DFT results

Calculations on the recoil ejection of O from the surface of bare amorphous Al2O3 (11.21 eV primary knock-on atom O in the topmost position, 2 O–Al bonds to the slab, directed along the normal toward vacuum, 1.11 nm² cell, 0 K, one simulation) with r²SCAN molecular dynamics (remark: a learned potential made the glass) yield an upward displacement of the O atom at 56.4 fs of 3.52 angstrom, an upward displacement of the O atom at 71.29 fs of 4.01 angstrom and an upward displacement of the O atom at 89.53 fs of 4.55 angstrom. Calculations on the recoil ejection of O from the surface of initially adsorbate-free Al(111) slab with O added at an areal density of 4.8 nm⁻² (O atom 0.01 Å below the topmost atom, with 3 O-Al bonds to the surface, 9.763 eV recoil along the outward surface normal, 0.83 nm² cell, 0 K, single trajectory) with r²SCAN molecular dynamics yield an upward displacement of the O atom at 5.07 fs of 0.54 angstrom, an upward displacement of the O atom at 10.79 fs of 1.07 angstrom, an upward displacement of the O atom at 16.62 fs of 1.51 angstrom, an upward displacement of the O atom at 25.4 fs of 2.04 angstrom, an upward displacement of the O atom at 36 fs of 2.57 angstrom and an upward displacement of the O atom at 46.19 fs of 3.01 angstrom.